Computed values

We ran PBE0 on ZnPd(CN)4 (space group P42/mcm) and found that its PBE0 band gap is 6.66 eV.
When SbAsO4 (space group No. 11) is calculated with PBE0, the PBE0 band gap is 5.43 eV.
We ran PBE0 on ScOF (space group No. 29) and found that its PBE0 band gap is 7.14 eV.